Relaxed structures from a DFT study of these cases:
- a Si vacancy with added 2 H near the interface of pseudomorphic Si0.75Ge0.25 on Si(001)
- a Si vacancy near the interface of pseudomorphic Si0.75Ge0.25 on Si(001)

They can include metastable forms and reference structures, such as a clean host or a free molecule. Learned potentials proposed many of the starting structures, and made any amorphous part.

A periodic cell (Ge30H2Si209), relaxed in r2SCAN:
241
Lattice="12.174 0 0 0 12.174 0 0 0 32.9198" pbc="T T T"
Si 7.9 0.609 0.692
Si 11.549 1.86 0.698
Si 3.024 3.041 0.717
Si 6.668 4.296 0.694
Ge 10.332 5.484 0.715
Si 1.817 6.692 0.715
Si 5.458 7.936 0.713
Ge 9.109 9.144 0.72
Ge 0.615 10.316 0.698
Si 4.253 11.576 0.726
Ge 12.164 0.031 2.096
Si 3.634 1.227 2.094
Ge 7.29 2.453 2.088
Si 10.951 3.643 2.107
Si 2.388 4.857 2.071
Si 6.088 6.117 2.062
Si 9.732 7.315 2.122
Si 1.212 8.487 2.116
Si 4.84 9.749 2.097
Si 8.453 10.989 2.093
Ge 4.229 5.509 3.446
Si 7.891 6.722 3.444
Si 1.83 0.627 3.483
Si 5.447 1.814 3.467
Si 9.142 3.048 3.477
Si 0.579 4.285 3.468
Si 11.558 7.901 3.482
Si 3.019 9.148 3.474
Si 6.652 10.368 3.472
Ge 10.28 11.58 3.506
Si 6.065 0.023 4.849
Si 3.586 7.33 4.849
Si 7.271 8.527 4.8
Si 10.937 9.713 4.832
Si 2.436 10.988 4.831
Si 9.696 1.267 4.895
Ge 1.165 2.451 4.893
Ge 4.842 3.639 4.886
Ge 8.504 4.891 4.861
Si 12.148 6.084 4.867
Si 7.866 0.678 6.227
Si 1.793 6.693 6.23
Ge 5.454 7.896 6.213
Ge 9.104 9.084 6.221
Ge 0.578 10.382 6.216
Si 4.234 11.634 6.204
Si 11.48 1.854 6.306
Si 2.998 3.062 6.289
Si 6.678 4.271 6.273
Si 10.348 5.477 6.267
Si 12.137 0.037 7.643
Si 3.625 1.241 7.627
Si 7.271 2.469 7.645
Si 2.39 4.885 7.632
Si 6.046 6.067 7.639
Si 9.682 7.247 7.646
Si 1.164 8.515 7.572
Ge 4.855 9.805 7.597
Ge 8.525 11.012 7.595
Si 10.877 3.68 7.694
Si 1.799 0.629 8.982
Si 5.444 1.876 8.992
Si 0.569 4.274 9.01
Si 4.225 5.449 8.995
Si 7.857 6.655 9.014
Ge 11.525 7.923 9.01
Ge 2.961 9.165 8.973
Si 6.697 10.411 8.968
Si 10.344 11.597 9.031
Si 9.024 3.097 9.093
Si 1.193 2.437 10.344
Ge 7.314 8.578 10.325
Ge 6.094 0.052 10.377
Si 9.686 1.235 10.381
Si 4.81 3.652 10.408
Si 12.152 6.078 10.396
Ge 3.601 7.294 10.366
Si 10.931 9.776 10.414
Si 2.358 10.994 10.37
Si 8.298 4.902 10.528
Ge 11.554 1.792 11.75
Si 2.978 3.019 11.731
Si 5.451 8.003 11.657
Si 7.919 0.643 11.798
Ge 10.266 5.512 11.755
Si 1.788 6.664 11.787
Si 9.119 9.174 11.782
Si 0.598 10.34 11.768
Ge 4.207 11.589 11.756
Si 6.426 4.3 11.983
H 5.889 6.819 12.421
Si 3.605 1.24 13.145
Si 2.457 4.837 13.113
Si 1.256 8.522 13.118
Si 7.282 2.462 13.159
Ge 10.949 3.662 13.177
Si 9.72 7.361 13.152
Ge 4.89 9.736 13.173
Si 8.529 10.987 13.159
Si 0.007 12.132 13.16
H 6.831 6.345 13.917
Si 4.441 5.296 14.288
Si 1.838 0.543 14.512
Si 9.092 3.068 14.543
Si 0.664 4.242 14.511
Ge 11.585 7.95 14.512
Si 3.061 9.062 14.53
Si 10.363 11.55 14.523
Ge 5.48 1.759 14.551
Si 6.754 10.334 14.552
Si 8.043 6.745 14.664
Si 3.815 7.179 15.734
Ge 9.732 1.217 15.909
Ge 1.252 2.398 15.905
Si 4.909 3.646 15.886
Ge 0.062 6.062 15.914
Si 10.977 9.771 15.928
Si 2.464 10.904 15.888
Si 6.104 12.104 15.938
Si 8.576 4.868 15.954
Si 7.376 8.558 15.961
Si 1.976 6.66 17.208
Si 5.515 7.883 17.231
Si 7.902 0.58 17.305
Si 11.581 1.814 17.308
Si 3.104 3.034 17.277
Si 6.721 4.257 17.269
Si 10.391 5.449 17.316
Si 9.185 9.151 17.315
Si 0.646 10.34 17.269
Si 4.269 11.521 17.274
Si 3.689 1.195 18.629
Si 7.319 2.428 18.639
Si 2.485 4.856 18.631
Si 6.118 6.08 18.63
Si 9.78 7.295 18.646
Si 1.293 8.488 18.586
Si 4.886 9.696 18.622
Si 0.032 12.157 18.646
Si 10.993 3.634 18.672
Si 8.551 10.955 18.674
Si 1.858 0.603 19.997
Si 5.502 1.81 20.004
Si 9.149 3.028 20.007
Si 0.654 4.255 20.004
Si 4.298 5.469 20.002
Si 7.942 6.688 19.997
Si 11.63 7.891 19.973
Si 3.071 9.113 19.997
Si 6.71 10.321 19.995
Si 10.383 11.559 20.017
Si 10.999 9.717 21.349
Si 9.764 1.209 21.373
Si 1.25 2.426 21.364
Si 4.893 3.64 21.364
Si 8.542 4.86 21.361
Si 0.033 6.078 21.361
Si 3.675 7.29 21.364
Si 7.326 8.506 21.365
Si 2.461 10.945 21.356
Si 6.107 12.153 21.358
Si 7.932 0.592 22.722
Si 11.59 1.826 22.725
Si 3.067 3.038 22.729
Si 6.717 4.25 22.725
Si 10.371 5.472 22.717
Si 1.85 6.689 22.729
Si 5.498 7.902 22.726
Si 9.162 9.117 22.713
Si 0.634 10.341 22.721
Si 4.281 11.556 22.723
Si 3.669 1.208 24.086
Si 7.32 2.421 24.083
Si 10.974 3.649 24.086
Si 2.45 4.862 24.09
Si 6.102 6.076 24.087
Si 9.757 7.295 24.083
Si 1.235 8.517 24.087
Si 4.886 9.73 24.085
Si 8.545 10.942 24.081
Si 0.017 12.168 24.083
Si 1.839 0.607 25.447
Si 5.492 1.819 25.446
Si 9.143 3.037 25.444
Si 4.274 5.473 25.449
Si 7.928 6.689 25.445
Si 11.578 7.91 25.447
Si 3.058 9.129 25.448
Si 6.712 10.34 25.443
Si 10.363 11.563 25.447
Si 0.621 4.261 25.451
Si 9.748 1.214 26.811
Si 1.225 2.433 26.81
Si 4.877 3.645 26.808
Si 8.527 4.861 26.808
Si 0.006 6.086 26.812
Si 3.659 7.301 26.807
Si 7.314 8.515 26.807
Si 10.965 9.736 26.809
Si 2.443 10.956 26.808
Si 6.096 12.166 26.806
Si 7.915 0.608 28.169
Si 11.571 1.829 28.173
Si 3.05 3.045 28.171
Si 6.697 4.257 28.171
Si 10.349 5.475 28.17
Si 1.832 6.699 28.17
Si 5.484 7.91 28.165
Si 9.135 9.133 28.171
Si 0.616 10.35 28.169
Si 4.265 11.566 28.171
Si 0.004 0.001 29.531
Si 3.652 1.22 29.535
Si 7.297 2.43 29.535
Si 10.955 3.653 29.539
Si 2.436 4.873 29.531
Si 6.078 6.084 29.53
Si 9.732 7.301 29.527
Si 1.221 8.526 29.532
Si 4.872 9.735 29.526
Si 8.519 10.959 29.535
Si 1.824 0.613 30.897
Si 5.469 1.831 30.905
Si 9.12 3.043 30.895
Si 0.611 4.268 30.895
Si 4.252 5.485 30.902
Si 7.898 6.702 30.887
Si 11.56 7.913 30.881
Si 3.05 9.13 30.894
Si 6.686 10.355 30.893
Si 10.347 11.577 30.889
Si 8.486 4.87 32.241
Si 0.01 6.102 32.249
Si 7.266 8.52 32.247
Si 10.944 9.739 32.226
Si 2.463 10.964 32.248
Si 6.073 0.002 32.265
Si 9.731 1.222 32.263
Si 1.209 2.44 32.26
Si 4.846 3.658 32.268
Si 3.641 7.309 32.272

A periodic cell (Ge30H2Si209, charge -1, net moment 1 μB), relaxed in r2SCAN:
241
Lattice="12.174 0 0 0 12.174 0 0 0 32.9198" pbc="T T T"
Si 7.919 0.606 0.692
Si 11.569 1.859 0.699
Si 3.043 3.038 0.716
Si 6.686 4.293 0.696
Ge 10.35 5.482 0.72
Si 1.836 6.69 0.716
Si 5.475 7.931 0.714
Ge 9.127 9.14 0.721
Ge 0.633 10.315 0.698
Si 4.275 11.57 0.72
Ge 0.019 0.033 2.095
Si 3.668 1.223 2.085
Ge 7.318 2.451 2.089
Si 10.978 3.642 2.11
Si 2.417 4.857 2.07
Si 6.114 6.115 2.064
Si 9.759 7.316 2.128
Si 1.239 8.488 2.116
Si 4.864 9.745 2.096
Si 8.477 10.987 2.093
Ge 4.258 5.505 3.449
Si 7.919 6.719 3.447
Si 1.873 0.619 3.472
Si 5.477 1.808 3.467
Si 9.172 3.044 3.48
Si 0.613 4.282 3.468
Si 11.59 7.902 3.485
Si 3.048 9.146 3.477
Si 6.678 10.363 3.47
Ge 10.309 11.58 3.502
Si 6.097 0.016 4.847
Si 7.304 8.527 4.801
Si 10.976 9.721 4.832
Si 2.476 10.988 4.835
Si 9.731 1.262 4.896
Ge 1.225 2.442 4.876
Ge 4.883 3.636 4.887
Ge 8.543 4.888 4.864
Si 0.019 6.085 4.867
Si 3.623 7.329 4.851
Si 7.897 0.668 6.226
Si 1.838 6.689 6.238
Ge 5.49 7.895 6.217
Ge 9.145 9.09 6.214
Ge 0.621 10.384 6.221
Si 4.271 11.637 6.214
Si 11.548 1.837 6.274
Si 3.045 3.058 6.293
Si 6.718 4.265 6.277
Si 10.396 5.474 6.26
Si 3.683 1.25 7.645
Si 7.315 2.456 7.642
Si 10.975 3.658 7.645
Si 2.456 4.883 7.64
Si 6.093 6.067 7.64
Si 9.728 7.254 7.63
Si 1.205 8.515 7.575
Ge 4.89 9.803 7.603
Ge 8.557 11.005 7.604
Si 0.011 0.041 7.651
Si 1.847 0.648 8.996
Si 5.489 1.912 9.027
Si 9.144 3.051 9.007
Si 0.634 4.274 9.005
Si 4.288 5.445 9.016
Si 7.918 6.647 8.994
Ge 11.566 7.921 9.008
Ge 2.994 9.168 8.983
Si 6.729 10.398 8.983
Si 10.386 11.587 9.033
Ge 7.339 8.55 10.335
Ge 6.129 0.053 10.383
Si 9.741 1.226 10.377
Si 1.28 2.469 10.372
Si 8.475 4.833 10.388
Si 0.044 6.08 10.388
Ge 3.644 7.296 10.374
Si 10.956 9.764 10.417
Si 2.386 11.002 10.377
Si 4.968 3.718 10.479
Ge 10.335 5.511 11.722
Si 5.478 7.995 11.688
Si 7.96 0.639 11.804
Ge 11.606 1.807 11.751
Si 3.083 3.082 11.762
Si 1.824 6.686 11.793
Si 9.144 9.145 11.785
Si 0.615 10.348 11.768
Ge 4.226 11.603 11.767
Si 6.748 4.42 11.909
H 5.922 6.812 12.453
Si 7.325 2.49 13.106
Si 9.67 7.304 13.148
Si 1.239 8.528 13.124
Si 8.531 10.961 13.147
Si 3.616 1.261 13.153
Ge 10.94 3.66 13.178
Si 2.429 4.866 13.155
Ge 4.877 9.735 13.182
Si 0.012 12.137 13.164
H 5.358 5.84 13.886
Si 7.822 6.572 14.383
Si 1.831 0.573 14.517
Ge 5.495 1.829 14.518
Si 9.086 3.053 14.545
Si 0.629 4.253 14.52
Ge 11.542 7.934 14.492
Si 3.019 9.098 14.549
Si 6.742 10.325 14.55
Si 10.354 11.542 14.514
Si 4.15 5.442 14.644
Si 7.31 8.414 15.812
Ge 9.72 1.205 15.906
Ge 1.223 2.413 15.917
Si 8.503 4.896 15.874
Ge 12.173 6.067 15.925
Si 10.932 9.749 15.914
Si 2.427 10.934 15.897
Si 6.089 12.135 15.909
Si 4.855 3.639 15.957
Si 3.61 7.302 15.954
Si 5.491 7.902 17.242
Si 9.092 9.094 17.235
Si 7.878 0.58 17.297
Si 11.552 1.817 17.312
Si 3.06 3.023 17.321
Si 6.703 4.266 17.266
Si 10.306 5.447 17.284
Si 1.821 6.702 17.331
Si 0.595 10.345 17.268
Si 4.254 11.542 17.263
Si 7.296 2.432 18.634
Si 6.081 6.084 18.63
Si 9.726 7.295 18.625
Si 4.873 9.718 18.623
Si 8.507 10.919 18.628
Si 12.168 12.159 18.65
Si 3.653 1.186 18.652
Si 10.945 3.645 18.657
Si 2.433 4.859 18.663
Si 1.198 8.531 18.658
Si 1.822 0.591 20.01
Si 5.479 1.815 20.004
Si 9.119 3.029 20.008
Si 0.601 4.251 20.013
Si 4.265 5.473 20.007
Si 7.905 6.691 19.996
Si 11.544 7.908 20.002
Si 3.045 9.124 19.997
Si 6.686 10.332 20
Si 10.332 11.544 19.995
Si 9.732 1.2 21.361
Si 1.214 2.423 21.368
Si 4.868 3.643 21.365
Si 8.514 4.864 21.36
Si 12.166 6.083 21.364
Si 3.648 7.299 21.364
Si 7.296 8.511 21.366
Si 10.944 9.729 21.369
Si 2.436 10.944 21.369
Si 6.088 12.163 21.363
Si 7.91 0.597 22.728
Si 11.559 1.814 22.723
Si 3.041 3.038 22.726
Si 6.693 4.253 22.727
Si 10.34 5.471 22.723
Si 1.82 6.692 22.724
Si 5.473 7.906 22.728
Si 9.12 9.123 22.731
Si 0.603 10.338 22.724
Si 4.261 11.56 22.727
Si 3.651 1.213 24.088
Si 7.304 2.427 24.086
Si 10.953 3.645 24.084
Si 2.431 4.865 24.085
Si 6.083 6.08 24.088
Si 9.735 7.296 24.088
Si 1.213 8.516 24.089
Si 4.869 9.735 24.088
Si 8.518 10.95 24.094
Si 12.172 12.166 24.087
Si 1.824 0.607 25.447
Si 5.478 1.821 25.448
Si 9.129 3.037 25.448
Si 0.605 4.258 25.446
Si 4.257 5.474 25.447
Si 7.911 6.689 25.45
Si 11.561 7.908 25.45
Si 3.041 9.129 25.447
Si 6.692 10.343 25.453
Si 10.347 11.561 25.452
Si 9.74 1.215 26.814
Si 1.217 2.435 26.81
Si 4.869 3.648 26.808
Si 8.519 4.862 26.811
Si 12.172 6.083 26.811
Si 3.651 7.303 26.806
Si 7.306 8.517 26.811
Si 10.957 9.736 26.812
Si 2.435 10.957 26.809
Si 6.085 12.171 26.812
Si 7.91 0.607 28.172
Si 11.568 1.829 28.175
Si 3.045 3.044 28.171
Si 6.692 4.256 28.173
Si 10.345 5.473 28.172
Si 1.827 6.697 28.169
Si 5.478 7.909 28.166
Si 9.131 9.131 28.173
Si 0.612 10.348 28.17
Si 4.259 11.566 28.174
Si 0.007 0.002 29.532
Si 3.654 1.222 29.537
Si 7.301 2.432 29.537
Si 10.959 3.654 29.541
Si 2.439 4.873 29.531
Si 6.082 6.084 29.531
Si 9.737 7.301 29.53
Si 1.224 8.525 29.532
Si 4.875 9.735 29.526
Si 8.524 10.959 29.536
Si 1.831 0.612 30.899
Si 5.476 1.829 30.905
Si 9.127 3.042 30.897
Si 0.619 4.268 30.896
Si 4.259 5.482 30.902
Si 7.905 6.699 30.888
Si 11.567 7.911 30.882
Si 3.056 9.128 30.894
Si 6.695 10.351 30.892
Si 10.354 11.575 30.89
Si 8.501 4.87 32.244
Si 7.281 8.519 32.249
Si 10.958 9.739 32.227
Si 2.477 10.964 32.246
Si 6.091 0 32.262
Si 9.747 1.222 32.264
Si 1.225 2.441 32.26
Si 4.862 3.658 32.268
Si 0.025 6.102 32.251
Si 3.655 7.308 32.272

A periodic cell (Ge30H2Si209), relaxed in r2SCAN:
241
Lattice="12.174 0 0 0 12.174 0 0 0 32.9198" pbc="T T T"
Si 7.934 0.587 0.701
Si 11.579 1.846 0.701
Si 3.052 3.022 0.717
Si 6.694 4.275 0.697
Ge 10.357 5.467 0.722
Si 1.843 6.676 0.709
Si 5.484 7.915 0.709
Ge 9.137 9.125 0.72
Ge 0.644 10.303 0.697
Si 4.286 11.555 0.719
Ge 0.039 0.02 2.098
Si 3.683 1.204 2.087
Ge 7.329 2.432 2.094
Si 10.988 3.626 2.115
Si 2.428 4.844 2.064
Si 6.126 6.099 2.061
Si 9.772 7.302 2.129
Si 1.25 8.47 2.11
Si 4.879 9.727 2.091
Si 8.504 10.965 2.104
Ge 4.272 5.482 3.444
Si 7.934 6.696 3.445
Si 1.895 0.597 3.478
Si 5.491 1.78 3.475
Si 9.186 3.014 3.488
Si 0.629 4.269 3.466
Si 11.609 7.883 3.486
Si 3.064 9.115 3.468
Si 6.697 10.334 3.468
Ge 10.348 11.546 3.516
Si 3.644 7.304 4.85
Si 7.326 8.501 4.802
Si 2.494 10.948 4.829
Si 9.753 1.224 4.902
Ge 1.253 2.432 4.871
Ge 4.899 3.615 4.885
Ge 8.562 4.865 4.863
Si 0.039 6.071 4.869
Si 11.026 9.689 4.86
Si 6.115 12.152 4.851
Si 7.918 0.612 6.23
Si 1.863 6.667 6.242
Ge 5.513 7.862 6.217
Ge 9.171 9.065 6.21
Si 4.287 11.572 6.208
Si 11.584 1.809 6.259
Si 3.068 3.044 6.303
Si 6.737 4.238 6.271
Si 10.416 5.453 6.256
Ge 0.687 10.329 6.269
Si 0.043 0.016 7.64
Si 3.675 1.186 7.604
Si 7.333 2.414 7.616
Si 11.012 3.631 7.622
Si 6.119 6.037 7.642
Si 9.765 7.24 7.627
Ge 4.915 9.749 7.628
Ge 8.569 10.949 7.631
Si 2.476 4.879 7.656
Si 1.306 8.459 7.654
Si 5.496 1.79 8.949
Si 1.87 0.602 8.999
Si 9.181 3.001 8.96
Si 0.649 4.255 9.009
Si 4.317 5.438 9.035
Si 7.946 6.643 8.982
Ge 11.603 7.904 9.01
Si 6.741 10.316 9.024
Si 10.415 11.575 9.011
Ge 3.131 9.055 9.124
Si 4.872 3.565 10.332
Si 8.56 4.812 10.3
Si 9.756 1.201 10.361
Si 1.277 2.434 10.364
Si 0.081 6.073 10.395
Ge 7.373 8.48 10.424
Si 11.022 9.779 10.388
Si 2.43 10.956 10.388
Ge 6.143 12.167 10.377
Ge 3.894 7.187 10.638
Si 6.748 4.121 11.601
Ge 11.6 1.8 11.744
Ge 10.345 5.522 11.728
Si 9.214 9.204 11.741
Si 7.968 0.614 11.777
Si 3.064 3.035 11.765
Si 1.867 6.665 11.819
Si 0.646 10.348 11.774
Ge 4.256 11.557 11.774
Si 5.841 7.787 12.133
H 6.347 5.311 12.387
Si 7.308 2.425 13.109
Si 9.682 7.375 13.097
Si 1.241 8.521 13.128
Si 8.534 10.972 13.147
Si 3.61 1.219 13.155
Ge 10.925 3.659 13.166
Si 2.399 4.828 13.165
Ge 4.918 9.703 13.225
Si 0.01 12.139 13.159
H 5.277 5.83 13.854
Si 7.669 6.923 14.224
Si 1.812 0.583 14.523
Ge 5.449 1.866 14.523
Si 9.037 3.122 14.508
Si 0.593 4.251 14.528
Ge 11.528 7.965 14.499
Si 10.338 11.593 14.51
Si 3.011 9.117 14.559
Si 6.721 10.447 14.579
Si 4.094 5.447 14.657
Si 8.321 5.029 15.698
Si 6.059 0.044 15.94
Ge 9.677 1.269 15.893
Ge 1.189 2.42 15.921
Ge 12.135 6.086 15.913
Si 7.268 8.571 15.861
Si 10.917 9.796 15.91
Si 2.41 10.953 15.903
Si 4.803 3.661 15.966
Si 3.579 7.322 15.955
Si 6.657 4.322 17.232
Si 10.184 5.52 17.175
Si 5.451 7.942 17.25
Si 7.857 0.64 17.306
Si 11.508 1.852 17.305
Si 3.013 3.042 17.327
Si 1.782 6.724 17.329
Si 9.091 9.152 17.251
Si 0.574 10.377 17.27
Si 4.225 11.578 17.271
Si 12.131 0.02 18.645
Si 7.272 2.494 18.62
Si 10.86 3.709 18.589
Si 6.049 6.122 18.624
Si 9.689 7.325 18.61
Si 4.839 9.755 18.63
Si 8.478 10.971 18.633
Si 3.618 1.215 18.66
Si 2.395 4.885 18.66
Si 1.168 8.557 18.655
Si 1.784 0.622 20.009
Si 5.453 1.857 19.991
Si 9.088 3.072 19.998
Si 0.534 4.294 19.972
Si 4.231 5.502 20
Si 7.875 6.721 19.99
Si 11.513 7.928 19.992
Si 3.011 9.153 19.998
Si 6.66 10.364 19.999
Si 10.307 11.574 19.998
Si 1.164 2.463 21.342
Si 6.064 0.026 21.353
Si 9.704 1.236 21.352
Si 4.839 3.675 21.36
Si 8.488 4.897 21.359
Si 12.136 6.109 21.358
Si 3.622 7.326 21.361
Si 7.273 8.54 21.362
Si 10.915 9.751 21.361
Si 2.404 10.973 21.367
Si 7.888 0.623 22.721
Si 11.531 1.839 22.717
Si 3.002 3.066 22.706
Si 6.668 4.278 22.722
Si 10.317 5.494 22.723
Si 1.796 6.711 22.717
Si 5.45 7.929 22.723
Si 9.098 9.143 22.728
Si 0.577 10.355 22.721
Si 4.237 11.587 22.716
Si 12.149 0.012 24.079
Si 3.623 1.239 24.072
Si 7.283 2.45 24.082
Si 10.931 3.665 24.082
Si 2.409 4.885 24.079
Si 6.064 6.102 24.085
Si 9.716 7.317 24.088
Si 1.193 8.533 24.084
Si 4.849 9.759 24.08
Si 8.499 10.973 24.087
Si 1.806 0.62 25.439
Si 5.455 1.838 25.437
Si 9.111 3.051 25.446
Si 0.589 4.27 25.443
Si 4.24 5.487 25.442
Si 7.895 6.703 25.448
Si 11.546 7.921 25.449
Si 3.026 9.143 25.44
Si 6.676 10.358 25.446
Si 10.33 11.575 25.447
Si 6.07 0.012 26.804
Si 9.727 1.227 26.811
Si 1.205 2.445 26.806
Si 4.857 3.661 26.804
Si 8.507 4.875 26.81
Si 12.16 6.094 26.81
Si 3.64 7.315 26.801
Si 7.294 8.531 26.807
Si 10.945 9.749 26.809
Si 2.423 10.969 26.803
Si 7.9 0.612 28.168
Si 11.559 1.832 28.172
Si 3.038 3.047 28.168
Si 6.684 4.26 28.17
Si 10.337 5.477 28.171
Si 1.82 6.701 28.166
Si 5.471 7.913 28.163
Si 9.123 9.136 28.17
Si 0.604 10.353 28.167
Si 4.25 11.571 28.169
Si 0.004 0.005 29.53
Si 3.652 1.223 29.535
Si 7.298 2.434 29.535
Si 10.955 3.655 29.54
Si 2.436 4.875 29.528
Si 6.078 6.087 29.528
Si 9.733 7.304 29.528
Si 1.22 8.528 29.529
Si 4.872 9.739 29.522
Si 8.519 10.963 29.532
Si 1.831 0.607 30.897
Si 5.479 1.822 30.906
Si 9.128 3.036 30.897
Si 0.619 4.261 30.893
Si 4.26 5.476 30.9
Si 7.906 6.692 30.887
Si 11.567 7.906 30.881
Si 3.057 9.123 30.889
Si 6.695 10.346 30.89
Si 10.354 11.571 30.889
Si 8.505 4.863 32.245
Si 0.027 6.093 32.249
Si 7.287 8.512 32.246
Si 10.964 9.734 32.226
Si 2.484 10.958 32.244
Si 9.753 1.215 32.267
Si 1.23 2.434 32.26
Si 4.867 3.649 32.268
Si 3.66 7.301 32.267
Si 6.101 12.166 32.266
